Q: What does r²SCAN+rVV10 give for one triplet O2 molecule in low-density SiO$_2$ glass (at the migration bottleneck of one glass model, centred 3.19 Å from the nearest atom before gas insertion, tightest contact 3.19 Å from guest O to host O) (remark: not checked against measurements; the glass is a bond-switching model; the search can miss sites where the gas takes an electron or reacts; what the saddle joins is unconfirmed; the top is approximate, as no saddle converged)?
A: The percolation barrier for permeation through the glass, measured from the free gas is -0.16 eV, the activation energy for diffusion, from the most stable site to the top of the easiest path through the glass is 0.11 eV and the zero-point energy (ZPE) correction to the energy barrier for permeation is 0.01 eV.

Task: estimate the rev-vdW-DF2 on r²SCAN+rVV10 geometries result for one Cl2 molecule in amorphous silicon oxyfluoride (SiOF) whose F atomic fraction is 7% (represented by Si$_{36}$F$_8$O$_{68}$) (remark: not checked against measurements; the glass is a bond-switching model).
Answer: energy barrier for permeation from the gas phase to the highest saddle point on the most favourable path through the glass, median across 5 simulation cells 1.06 eV and activation energy for diffusion, from the most stable site to the top of the easiest path through the glass (median of 5 cells) 1.48 eV

Task: estimate the r²SCAN+rVV10 result for one HCl molecule in CH$_2$-bridged OSG (SiCOH) with CH$_2$ at 25% of the bridging sites (modeled as Si$_{32}$C$_{16}$O$_{48}$H$_{32}$) (at one cell's limiting aperture, a ring window of 9 Si, 3 C and 6 O atoms, centered 0.81 Å from the closest atom of the undeformed glass, nearest contact H–O 1.61 Å) (remark: not checked against measurements; the glass is a bond-switching model; the top is approximate, as no saddle converged).
Answer: percolation barrier for permeation through the glass, measured from the free gas 1.05 eV, activation energy for diffusion, from the most stable site to the top of the easiest path through the glass 1.53 eV and zero-point energy (ZPE) correction to the energy barrier for permeation 0.07 eV

Task: estimate the r²SCAN+rVV10 result for one Cl2 molecule in amorphous SiOCN with 11 at.% H (Si$_{40}$O$_{40}$N$_{18}$C$_{10}$H$_{14}$ model) (at the diffusion bottleneck of one supercell, ring containing 8 Si, 1 C, 2 N and 5 O, centred 2.14 Å from the nearest atom of the undistorted network, closest approach Cl···H 2.41 Å) (remark: not checked against measurements; the glass is a bond-switching model; for the intact gas, which may also react with the glass).
Answer: percolation barrier for permeation through the glass, measured from the free gas 0.53 eV, activation energy for diffusion, from the most stable site to the top of the easiest path through the glass 0.99 eV and zero-point energy (ZPE) correction to the energy barrier for permeation 0.04 eV

Task: estimate the r²SCAN on r²SCAN+rVV10 geometries result for one N2 molecule in amorphous HfSiO4 (at one cell's bottleneck, in a ring of 4 Hf, 2 Si and 6 O atoms, centred 1.96 Å from the nearest atom of the undisturbed glass, closest contact N to O 2.51 Å) (remark: not checked against measurements; a learned potential made the glass).
Answer: percolation barrier for permeation through the glass, measured from the free gas 1.55 eV and activation energy for diffusion, from the most stable site to the top of the easiest path through the glass 1.75 eV

Task: estimate the rev-vdW-DF2 on r²SCAN+rVV10 geometries result for one NH3 molecule in phosphosilicate glass with one P to eight Si (modelled as Si32P4O74) (at one cell's bottleneck, in a ring of 7 Si and 7 O atoms, centred 2.44 Å from the nearest atom of the undisturbed glass, closest contact H to O 2.03 Å) (remark: not checked against measurements; the glass is a bond-switching model).
Answer: percolation barrier for permeation through the glass, measured from the free gas 0.29 eV and activation energy for diffusion, from the most stable site to the top of the easiest path through the glass 1.05 eV

Task: estimate the rev-vdW-DF2 on r²SCAN+rVV10 geometries result for one Kr atom in Si$_3$N$_4$ in non-crystalline form (at the bottleneck of one cell, in a ring of 5 Si and 5 N atoms, centered 1.04 Å from the nearest atom of the unperturbed glass, shortest contact Kr–Si 2.20 Å) (remark: not checked against measurements; a learned potential made the glass; bonds of the glass change).
Answer: percolation barrier for permeation through the glass, measured from the free gas 8.64 eV and activation energy for diffusion, from the most stable site to the top of the easiest path through the glass 6.45 eV

Q: What does r²SCAN+rVV10 give for one Kr atom in Al$_2$O$_3$ in non-crystalline form (at the bottleneck of one simulation cell, within a ring of 5 Al and 5 O, centered 1.26 Å from the nearest atom of the unperturbed glass, shortest contact Kr···O 2.41 Å) (remark: not checked against measurements; a learned potential made the glass; bonds of the glass change)?
A: The percolation barrier for permeation through the glass, measured from the free gas is 6.15 eV, the activation energy for diffusion, from the most stable site to the top of the easiest path through the glass is 4.49 eV and the zero-point energy (ZPE) correction to the energy barrier for permeation is 0.03 eV.

Task: estimate the rev-vdW-DF2 on r²SCAN+rVV10 geometries result for one Ar atom in H-free a-SiO_xC_y with 9 at.% C (cell composition Si$_{42}$C$_{10}$O$_{64}$) (at one cell's limiting aperture, a ring window of 6 Si, 1 C and 5 O atoms, centered 1.79 Å from the closest atom of the undeformed glass, nearest contact Ar–O 2.44 Å) (remark: not checked against measurements; the glass is a bond-switching model).
Answer: percolation barrier for permeation through the glass, measured from the free gas 3.13 eV and activation energy for diffusion, from the most stable site to the top of the easiest path through the glass 3.42 eV

Q: What does r²SCAN on r²SCAN+rVV10 geometries give for one triplet O2 molecule in organosilicate glass (SiCOH) with one methyl group to each Si (modelled as Si22C22O33H66) (at one cell's bottleneck, centred 2.02 Å from the nearest atom of the undisturbed glass, closest contact O to H 2.43 Å) (remark: not checked against measurements; the glass is a bond-switching model; the search can miss sites where the gas takes an electron or reacts; a lower path may be missing)?
A: The percolation barrier for permeation through the glass, measured from the free gas is 0.27 eV and the activation energy for diffusion, from the most stable site to the top of the easiest path through the glass is 0.33 eV.

Task: estimate the PBE0-D3(BJ) on r²SCAN+rVV10 geometries result for one H2 molecule in amorphous Si$_{36}$O$_{75}$H$_6$ cell representing SiO$_2$ with one OH per six silicon atoms (diffusion bottleneck in a single cell, Si9O9 ring, centred 1.98 Å from the closest atom of the pristine glass, closest contact H···H at 2.04 Å) (remark: not checked against measurements; the glass is a bond-switching model).
Answer: percolation barrier for permeation through the glass, measured from the free gas 0.46 eV and activation energy for diffusion, from the most stable site to the top of the easiest path through the glass 0.59 eV

Q: What does rev-vdW-DF2 on r²SCAN+rVV10 geometries give for one Ne atom in amorphous Si:H at 10 at.% H concentration (cell composition H$_{12}$Si$_{108}$) (bottleneck site of one cell, centred 1.38 Å from the nearest atom of the original gas-free glass, encircled by 16 Si ring atoms, nearest contact neon to hydrogen at 2.00 Å) (remark: not checked against measurements; a learned potential made the glass)?
A: The percolation barrier for permeation through the glass, measured from the free gas is 1.00 eV and the activation energy for diffusion, from the most stable site to the top of the easiest path through the glass is 0.97 eV.

Q: What does rev-vdW-DF2 on r²SCAN+rVV10 geometries give for one NO molecule in BPSG (Si$_{28}$B$_6$P$_4$O$_{75}$ model, Si:B:P = 14:3:2) (at the diffusion bottleneck of one supercell, ring containing 5 Si, 1 B, 1 P and 7 O, centred 1.95 Å from the nearest atom of the undistorted network, closest approach N···O 2.36 Å) (remark: not checked against measurements; the glass is a bond-switching model; the search can miss sites where the gas takes an electron or reacts)?
A: The percolation barrier for permeation through the glass, measured from the free gas is 0.60 eV and the activation energy for diffusion, from the most stable site to the top of the easiest path through the glass is 0.90 eV.

Task: estimate the r²SCAN+rVV10 result for one H2O molecule in porous organosilicate glass (SiCOH) with two methyl groups to three Si (modelled as Si27C18O45H54) (at one cell's bottleneck, centred 2.4 Å from the nearest atom of the undisturbed glass, closest contact H to H 2.32 Å) (remark: this method missed its lab check on average over such films; the glass is a bond-switching model; one of the path's saddles is unconfirmed, so the barrier may be too low; a lower path may be missing).
Answer: percolation barrier for permeation through the glass, measured from the free gas -0.20 eV, activation energy for diffusion, from the most stable site to the top of the easiest path through the glass 0.31 eV and zero-point energy (ZPE) correction to the energy barrier for permeation 0.04 eV

Task: estimate the r²SCAN on r²SCAN+rVV10 geometries result for one H2O molecule in organosilica glass (SiCOH) with Si:CH3 = 3:1 (model composition Si$_{30}$C$_{10}$O$_{55}$H$_{30}$) (at the bottleneck of one simulation cell, within a ring of 10 Si and 10 O, centered 2.58 Å from the nearest atom of the unperturbed glass, shortest contact H···O 1.86 Å) (remark: not checked against measurements; the glass is a bond-switching model).
Answer: percolation barrier for permeation through the glass, measured from the free gas 0.11 eV and activation energy for diffusion, from the most stable site to the top of the easiest path through the glass 0.50 eV

Q: What does PBE0-D3(BJ) on r²SCAN+rVV10 geometries give for one He atom in Ta$_2$O$_5$ in non-crystalline form (at the bottleneck of one simulation cell, within a ring of 5 Ta and 5 O, centered 1.8 Å from the nearest atom of the unperturbed glass, shortest contact He···O 2.06 Å) (remark: not checked against measurements; a learned potential made the glass; the barrier is only a lower bound for its path)?
A: The percolation barrier for permeation through the glass, measured from the free gas is 1.12 eV and the activation energy for diffusion, from the most stable site to the top of the easiest path through the glass is 1.08 eV.